Calculated properties

RhNiSc (space group Imma) by DFT-r2SCAN → resistivity times mean free path along worst axis 12.2 ×10⁻¹⁶ Ω m²
AlRh14Ni (space group P4/mmm) by DFT-r2SCAN → resistivity times mean free path along worst axis 10.2 ×10⁻¹⁶ Ω m², spin polarisation of current -16 %